Simulation summary

Task: estimate the r2SCAN meta-GGA result for LaInPO in R-3m (absolute temperature 300 K).
Answer: intragrain lattice thermal conductivity along a for a grain size of 100 nm 5.5 W/mK, κL along b in a single 100 nm grain 5.5 W/mK and intragrain lattice thermal conductivity along c for a grain size of 100 nm 2.7 W/mK

Task: estimate the r2SCAN meta-GGA result for CaBi2RuO8 in P2/m (remark: may be too low, without LO-TO splitting).
Answer: upper limit of the phonon spectrum 651 cm^-1

Task: estimate the r2SCAN meta-GGA result for NaAuO2 in Cmcm.
Answer: vibrational Helmholtz energy A_vib at 50 K 55 meV/atom, vibrational Helmholtz energy A_vib at 100 K 52 meV/atom, vibrational Helmholtz energy A_vib at 200 K 37 meV/atom, vibrational Helmholtz energy A_vib at 298 K 15 meV/atom, vibrational Helmholtz energy A_vib at 600 K -93 meV/atom and vibrational Helmholtz energy A_vib at 1000 K -291 meV/atom

Q: What does r2SCAN meta-GGA give for Ba2ZnIrO6 in Fm-3m (absolute temperature 600 K)?
A: The κL is 2.2 W/mK, the isotopically pure lattice thermal conductivity is 2.2 W/mK, the phonon thermal conductivity κph in grains of size 100 nm is 1.9 W/mK, the lattice thermal diffusivity (D_lat) is 0.74 mm²/s, the heat capacity at constant volume (Cv) is 2.96 MJ/(m³ K) and the anharmonic phonon linewidth as a percentage of phonon frequency (weighted by heat capacity) is 5.8.

Task: estimate the r2SCAN+rVV10 result for sulphotsumoite (Bi3Te2S).
Answer: Bi phonon band center 70 cm^-1, Te phonon band center 92 cm^-1 and S phonon band center 172 cm^-1

Task: estimate the r2SCAN+rVV10 result for Ba2HfSe2S2 in I4/mmm.
Answer: Ba phonon band center 77 cm^-1, Hf phonon band center 118 cm^-1, Se phonon band center 113 cm^-1 and S phonon band center 231 cm^-1

Task: estimate the r2SCAN meta-GGA result for luzonite Ga3AlAs4.
Answer: dν/dP of the highest-wavenumber mode 6.3 cm-1/GPa, mode Grüneisen parameter of the highest-frequency phonon 1.28, lowest mode Grüneisen parameter γi, excluding modes below 50 cm-1 -1.1 and elastic bulk modulus 73 GPa

Task: estimate the r2SCAN meta-GGA result for HfFeGe in P-62m.
Answer: square root of the per-axis mean-square displacement (MSD) of Hf at 0 K 0.030 angstrom, square root of the per-axis mean-square displacement (MSD) of Fe at 0 K 0.042 angstrom and square root of the per-axis mean-square displacement (MSD) of Ge at 0 K 0.036 angstrom

Q: What does r2SCAN+U give for Cr2TeO6 in P42/mnm?
A: The upper limit of the phonon spectrum is 794 cm^-1, the first moment of the normalized phonon density of states is 433 cm^-1, the Debye temperature from the first moment of the phonon density of states is 830 K, the largest phonon band gap is 79 cm^-1, the zero-point vibrational energy is 80.5 meV/atom and the heat capacity per unit mass at constant volume and 298 K is 0.476 J g⁻¹ K⁻¹.

Q: What does r2SCAN meta-GGA give for half-Heusler FeTiTe?
A: The nearest-neighbour Fe–Te distance is 2.53 angstrom and the nearest-neighbour Fe–Ti distance is 2.53 angstrom.

Q: What does r2SCAN meta-GGA give for MgRuIrO6 in P-31c (at 600 K)?
A: The 50% thermal conductivity accumulation frequency at 100 nm grain size is 96 cm^-1 and the 90% thermal conductivity accumulation frequency at 100 nm grain size is 242 cm^-1.

Task: estimate the r2SCAN meta-GGA result for MgP4 in P21/c.
Answer: upper limit of the phonon spectrum 494 cm^-1, first moment of the normalized phonon density of states 286 cm^-1, Debye temperature from the first moment of the phonon density of states 548 K, largest phonon band gap 33 cm^-1, zero-point vibrational energy 53.2 meV/atom and heat capacity per unit mass at constant volume and 298 K 0.705 J g⁻¹ K⁻¹